Calculations on hexagonal zinc indium sulfide (P-3m1) with r²SCAN+rVV10 yield an energy separation ΔE to the next valence band of 0.00 eV.
Calculations on Sr2FeNbO6 (P21/c) with HSE06 hybrid DFT yield a maximum magnitude of the atomic-sphere moment μ(Fe) of 4.06 Bohr magnetons.